{"compound": "Eu₂Ni₂Al₃", "space_group": "C2/m", "method": "r2SCAN", "states at the Fermi level [per eV per atom]": 0.74}
{"compound": "NiPt₅", "space_group": "P6̄2m", "method": "r2SCAN", "permittivity at 633 nm (ε1)": -16, "permittivity at 633 nm (ε2)": 21}
{"compound": "La₂GeS₅", "space_group": "P2₁/c", "method": "r2SCAN shifted to the HSE06 gap", "refractive index at 589 nm (nearly perpendicular to the ab plane)": 2.58, "refractive index at 589 nm (at 8° from a)": 2.68, "refractive index at 589 nm (along b)": 2.71}
{"compound": "Sr₂Pt₂Au", "space_group": "Immm", "method": "r2SCAN", "elastic constant (C44) [GPa]": 24.2, "elastic constant (C55) [GPa]": 20.9, "elastic constant (C66) [GPa]": 44.4}
{"compound": "Gd₅Mg₃", "space_group": "P4/mmm", "method": "r2SCAN", "magnetisation [T]": 1.96, "spin polarisation at Fermi level [%]": 1}
{"compound": "La₄Ir₂Se", "space_group": "R3̄m", "method": "r2SCAN+rVV10", "nearest neighbours (La–Ir) [Å]": 2.83, "nearest neighbours (La–Se) [Å]": 3.15}
{"compound": "Li₂PaPuCl₈", "space_group": "P1̄", "method": "r2SCAN+U", "mean Bader charge (Li) [e]": 0.91, "mean Bader charge (Pa) [e]": 2.40, "mean Bader charge (Pu) [e]": 1.81, "mean Bader charge (Cl) [e]": -0.75}
{"compound": "SrAgAuAl₂", "space_group": "Imm2", "method": "r2SCAN", "elastic constant (C11) [GPa]": 107, "elastic constant (C12) [GPa]": 33.0, "elastic constant (C13) [GPa]": 64.1, "elastic constant (C22) [GPa]": 106, "elastic constant (C23) [GPa]": 63.1, "elastic constant (C33) [GPa]": 95.9}
{"compound": "Ti₄ZnAl₅", "space_group": "P4/m", "method": "r2SCAN", "mean Bader charge (Ti) [e]": 0.86, "mean Bader charge (Zn) [e]": -0.78, "mean Bader charge (Al) [e]": -0.53}
{"compound": "GeIrS", "space_group": "P2₁/c", "method": "r2SCAN", "energy above hull [meV/atom]": 0.0, "cohesive energy [eV/atom]": 5.20, "density [g/cm³]": 9.85, "formation energy with spin-orbit coupling [eV/atom]": -0.533}
{"compound": "HfNbSnC", "space_group": "P6₃mc", "method": "r2SCAN", "field gradient Vzz (Hf) [×10²¹ V/m²]": 10.9, "field gradient's asymmetry (Hf)": 0.00, "quadrupole coupling size (Hf) [MHz]": 885, "highest NQR line (Hf) [MHz]": 190, "field gradient Vzz (Nb) [×10²¹ V/m²]": 0.98, "field gradient's asymmetry (Nb)": 0.00}
{"compound": "Rb₂OsCl₄F₂", "space_group": "I4/mmm", "method": "r2SCAN+rVV10", "Neel temperature [K]": 7.7, "mean field temperature [K]": 10, "Curie Weiss temperature [K]": -13, "magnon bandwidth [meV]": 3.0, "fastest magnon speed [km/s]": 2.1, "slowest magnon speed [km/s]": 1.4}
{"compound": "Sc₂InSi", "space_group": "Amm2", "method": "r2SCAN", "interband ε2 (3 eV)": 11, "interband ε2 (5 eV)": 11}
{"compound": "MgHf₅Rh₆", "space_group": "Immm", "method": "r2SCAN", "mean Bader charge (Mg) [e]": 1.58, "mean Bader charge (Hf) [e]": 1.65, "mean Bader charge (Rh) [e]": -1.64}
{"compound": "CaF2-type PtAl₂", "method": "r2SCAN", "interband ε2 (3 eV)": 2.6, "interband ε2 (5 eV)": 8.6}
{"compound": "Ti2CoRh", "space_group": "P4/mmm", "method": "r2SCAN", "energy of formation [eV per atom]": -0.62}